Calculations on SiH8 (I-4m2) with GLLB-SC yield a calculated VBM–CBM gap of 12.30 eV.
Calculations on PbSnTe2 (P21/m, monoclinic) with M06-HF yield a calculated VBM–CBM gap of 4.95 eV.
Calculations on C11H7N (P21) (+0.75% biaxial strain in the (001) plane) with r2SCAN50 yield a calculated VBM–CBM gap of 5.70 eV.
Calculations on Cu3Au-type TiPt3 with LAK yield a calculated VBM–CBM gap of 0.00 eV.